Calculated properties

Q: What does PET-MAD-S 1.6+D3(BJ) (machine-learned potential) give for LiNbRhTl [F-43m]?
A: The longitudinal acoustic velocity (polycrystalline average) is 4.257 km/s, the isotropic aggregate VS is 1.886 km/s and the Debye characteristic temperature from elastic data is 252.1 K.

Q: What does DFT-PBEsol give for Ag7 Au1 Sb2 Sn2 [Fmm2]?
A: The longitudinal acoustic velocity (polycrystalline average) is 3.345 km/s, the isotropic aggregate VS is 1.245 km/s and the Debye characteristic temperature from elastic data is 154.9 K.

Q: What does SevenNet-l3i5 (machine-learned potential) give for half-Heusler TaIrGe?
A: The longitudinal acoustic velocity (polycrystalline average) is 4.117 km/s, the isotropic aggregate VS is 1.667 km/s and the Debye characteristic temperature from elastic data is 213.7 K.

Task: estimate the PET-OMat-S (machine-learned potential) result for Cu4 La1 Pt1 [F-43m].
Answer: longitudinal acoustic velocity (polycrystalline average) 3.796 km/s, isotropic aggregate VS 1.657 km/s and Debye characteristic temperature from elastic data 222.9 K

Task: estimate the DFT-PBEsol result for V3NbC2N2 [Pmm2].
Answer: longitudinal acoustic velocity (polycrystalline average) 9.213 km/s, isotropic aggregate VS 5.285 km/s and Debye characteristic temperature from elastic data 831.9 K

Q: What does PET-OMat-S+D3(BJ) (machine-learned potential) give for Lu2 Mg1 O4 [Fd-3m]?
A: The longitudinal acoustic velocity (polycrystalline average) is 5.269 km/s, the isotropic aggregate VS is 2.822 km/s and the Debye characteristic temperature from elastic data is 395.3 K.

Task: estimate the PET-OMat-S (machine-learned potential) result for Au3 Cr1 [Pm-3m].
Answer: longitudinal acoustic velocity (polycrystalline average) 3.099 km/s, isotropic aggregate VS 1.204 km/s and Debye characteristic temperature from elastic data 156.9 K

Task: estimate the DFT-PBEsol result for F8 Hg1 Sr3 [Pm-3m].
Answer: longitudinal acoustic velocity (polycrystalline average) 4.602 km/s, isotropic aggregate VS 2.226 km/s and Debye characteristic temperature from elastic data 298.4 K

Task: estimate the MACE-MPA-0 (machine-learned potential) result for C6 Cs2 N6 Os1 Zn1 [Fm-3m].
Answer: longitudinal acoustic velocity (polycrystalline average) 4.470 km/s, isotropic aggregate VS 1.550 km/s and Debye characteristic temperature from elastic data 194.5 K

Q: What does DFT-PBEsol give for Al4 Ba2 Ga1 In3 Sr2 [I4mm]?
A: The longitudinal acoustic velocity (polycrystalline average) is 3.524 km/s, the isotropic aggregate VS is 2.018 km/s and the Debye characteristic temperature from elastic data is 219.2 K.

Q: What does DFT-PBEsol give for ordered W0.75Mo1.25Ta [Imm2]?
A: The longitudinal acoustic velocity (polycrystalline average) is 5.266 km/s, the isotropic aggregate VS is 2.735 km/s and the Debye characteristic temperature from elastic data is 361.1 K.

Task: estimate the DFT-PBEsol result for As2 Bi1 La6 P2 Sb1 [C2/m].
Answer: longitudinal acoustic velocity (polycrystalline average) 4.264 km/s, isotropic aggregate VS 2.430 km/s and Debye characteristic temperature from elastic data 259.1 K

Task: estimate the DFT-PBEsol result for Be3 Mg1 N6 P2 [P1].
Answer: longitudinal acoustic velocity (polycrystalline average) 11.08 km/s, isotropic aggregate VS 6.645 km/s and Debye characteristic temperature from elastic data 1072 K

Task: estimate the SevenNet-0 (machine-learned potential) result for Hf1 Ir1 Mg1 Zn1 [F-43m].
Answer: longitudinal acoustic velocity (polycrystalline average) 3.578 km/s, isotropic aggregate VS 1.073 km/s and Debye characteristic temperature from elastic data 141.6 K

Q: What does DFT-PBEsol give for Ti3RuZnCd [I4/mmm]?
A: The longitudinal acoustic velocity (polycrystalline average) is 5.410 km/s, the isotropic aggregate VS is 2.778 km/s and the Debye characteristic temperature from elastic data is 369.7 K.

Task: estimate the SevenNet-l3i5 (machine-learned potential) result for Li6OTe2 [Fm-3m].
Answer: longitudinal acoustic velocity (polycrystalline average) 3.648 km/s, isotropic aggregate VS 2.012 km/s and Debye characteristic temperature from elastic data 254.4 K